DFT results

compound; space group; theory; remark; result
RaPa(PO4)2; C2/c; DFT-r2SCAN; -; "per-atom electron population of the occupied O(2p) states 4.9; O 2p-band center vs. VBM (occupied states) -5.79 eV"
InGa3Se4; P63mc; r2SCAN+rVV10; -; "per-atom electron population of the occupied Se(4p) states 4.4; Se 4p-band center vs. VBM (occupied states) -3.14 eV"
C2H6N10; P-1; r2SCAN+rVV10; -; "mean C Bader volume 6.2 Å³; mean H Bader volume 3.4 Å³; mean N Bader volume 13.3 Å³"
CuInGa; P42/mmc; DFT-r2SCAN; -; "imaginary dielectric function ε_2 (interband only) at 3 eV 8.0; imaginary dielectric function ε_2 (interband only) at 5 eV 4.9"
SrPtF6; R-3m; DFT-r2SCAN; -; ΔE(VB1–VB2) 0.00 eV
CaScPt2Al; I-4m2; DFT-r2SCAN; -; "total DOS at the Fermi energy calculated with SOC 0.45 per eV per atom; binding energy per atom relative to free atoms (SOC included) 5.09 eV atom⁻¹"
RbTiO(PO4); Pna21; r2SCAN shifted to the HSE06 gap; -; "E_onset (direct absorption, α = 1/μm) 4.82 eV; calculated E_onset − E_g 0.03 eV; E_onset (direct absorption, α = 10/μm) 4.92 eV; 589 nm absorption coefficient due to k-conserving transitions 0.00 per μm; photovoltaic efficiency limit of a 0.5 μm film from direct optical transitions 0.0 %"
CuGa4; Cmcm; DFT-r2SCAN; metallic, and in good metals electrons carry most of the heat; "B/G 3.25; longitudinal sound velocity 3.98 km s⁻¹; shear sound velocity 1.86 km s⁻¹; v_m 2.09 km s⁻¹; T_D 243 K; κ_min 0.65 W m-1 K-1"
LaPd2ZnAl; I-4m2; DFT-r2SCAN; -; "reflectance at 450 nm 46 %; reflectance at 550 nm 58 %; reflectance at 633 nm 68 %; reflectance at 650 nm 70 %"
La2Pd6SiB; R-3m; DFT-r2SCAN; -; "imaginary dielectric function ε_2 (interband only) at 3 eV 9.9; imaginary dielectric function ε_2 (interband only) at 5 eV 8.4"
Co(C4H6N8)(N3)2; P-1; r2SCAN+rVV10 shifted to the HSE06 gap; -; "refractive index at 589 nm in a direction 39° from the b axis 1.54; index of refraction at 589 nm for light polarized 21° from the c-axis 1.75; refractive index at 589 nm for light polarized at 10° to a 2.19"
Cs3Ca2SnCl9; P-3m1; r2SCAN+rVV10; -; formation enthalpy -2.3 eV atom⁻¹
LiYb2InGe2; Pnma; DFT-r2SCAN; -; "EFG V_zz (Li) 0.02 ×10²¹ V/m²; EFG V_zz (In) 0.54 ×10²¹ V/m²; asymmetry parameter of the electric field gradient at In 0.58; unsigned quadrupole coupling constant (QCC) of In 10.1 MHz; highest nuclear quadrupole resonance frequency of indium 1.64 MHz"
AgAuTe; C2/m; r2SCAN+rVV10; -; "C_abs/V of a small sphere in water (400–700 nm) 8.9 μm²/μm³; C_abs/V of a small sphere in water (700–1350 nm) 1.8 μm²/μm³"
Cs3Hg2SnBr9; P-3m1; r2SCAN+rVV10; -; "shortest Hg–Br distance 2.77 Å; shortest Sn–Br distance 2.82 Å; shortest Cs–Br distance 3.92 Å"
RbSb; P212121; r2SCAN+rVV10 shifted to the HSE06 gap; -; "refractive index in the long-wavelength limit 2.74; electronic part of the relative permittivity (ε_el) 7.52; index of refraction n for 589 nm light 3.19; Δn (long-wavelength limit) 0.494; Δn(589 nm) 0.525; E_onset (direct absorption, α = 1/μm) 1.15 eV"